Crystal; Space group; Case; Method; Remark; Result
Mg2RhAl4Ge2; No. 12; Al-site In, 1 out of 16; HSE12s; -; density of states within about 0.4 eV of the Fermi level 0.195 states/eV per atom
TaTi2C2Si; P-3m1; neutral Si-on-C antisite (next to 3 Ta and 3 Ti), 48-atom cell; r2SCAN; -; density of states within about 0.4 eV of the Fermi level 0.266 states/eV per atom
Pd5Sn; R32; Au substituting for Pd (next to 10 Pd and 2 Sn), 1 in 20; r2SCAN; -; density of states within about 0.4 eV of the Fermi level 0.637 states/eV per atom
TiVC2; -; (11-20) slab, ≈7-Å-thick layer, indices in the ordered crystal's lattice basis; r2SCAN; doubtful; work function 4.06 eV
Ti5In; P-62m; (10-10) surface, 4.4 Å film; r²SCAN+SOC; -; density of states within about 0.2 eV of the Fermi level 2.370 states/eV per atom
Ca3Y; P4/nmm; (001) surface, 21.5 Å film; WC; doubtful: it includes the strain energy of another functional's geometry; surface energy 0.68 J/m²
VFePtPd; No. 119; (1 0 0) slab, 5.6 Å thick film; r2SCAN; doubtful; "density of states within about 0.2 eV of the Fermi level 0.926 states/eV per atom; spin polarisation near the Fermi level -17.46 %; largest spin moment on one atom 3.283 μB"
RuRh3; No. 194; (0001) slab, 4.3 Å thick film; r²SCAN+SOC; -; surface energy 2.32 J/m²
SrCa2Mg2Ga2; No. 166; (11-20) slab, 12.1 Å thick film; BEEF-vdW; -; density of states within about 0.2 eV of the Fermi level 0.682 states/eV per atom
Ba3SnN; No. 194; -; PBEsol; -; "elastic constant C33 69.79 GPa; elastic constant C44 3.70 GPa; Poisson's ratio (Hill average) 0.333; longitudinal speed of sound in a polycrystal 2.614 km/s; transverse speed of sound in a polycrystal 1.307 km/s; elastic Debye temperature 136.5 K"
PtNi3Si4; No. 11; Si-site Zn (next to 6 Ni and 2 Si), 1 out of 16; PBEsol; -; substitution energy 0.56 eV
L12 TaRh3; No. 221; Ta-site Ag, 1 out of 8; OFR2; -; density of states within about 0.4 eV of the Fermi level 0.747 states/eV per atom
CoNi7; No. 225; -; r2SCAN; -; "density of states within about 0.4 eV of the Fermi level 1.040 states/eV per atom; spin polarisation near the Fermi level -73.47 %; largest spin moment on one atom 1.905 μB"
Zn3Sn2O7; Cmc21; -; DSH; -; "computed widest gap near the Fermi level 4.086 eV; computed gap between filled and empty levels 4.086 eV"
Sc3RhAl3Si2; P-62m; (10-10) surface, 11.4 Å film; HSE06; -; work function 3.42 eV
MgCdS2; P-4m2; neutral Cd-on-S antisite, 32-atom cell, from the pure elements; MACE-MPA-0 (machine-learned potential); -; formation energy 3.83 eV